4H-SiC(0001), with one OH on each top Si atom, reaction O-H* + InMe3 → O-InMe2* + CH4 (first ligand exchange), 0.98 nm² cell by HSE06-D3(BJ)//r2SCAN+rVV10 with a ωB97M-V cluster correction (remark: not checked against measurements; on the hexagonally stacked one of this polytype's two terraces) → E(pre-reaction complex) − E(surface) − E(gas-phase reactant) -0.70 eV, reaction energy from separated reactants to separated products -1.76 eV, relative energy of the adsorbed product state before desorption (separated reactants = 0) -1.95 eV, energy change on desorption of the product molecule (adsorbed → gas) 0.19 eV
H-covered Ge(001)-2×1, reaction GeCl2(g) + H* → GeHCl2* (insertion in a surface bond) at a surface Sn atom next to Ge, 2.56 nm² cell by ωB97M-V//r2SCAN+rVV10 with a CCSD(T) cluster correction (remark: not checked against measurements) → adsorption energy before reaction, E(adsorbed) − E(separated) -0.74 eV, ΔE_rxn from the separated reactants to the product -1.29 eV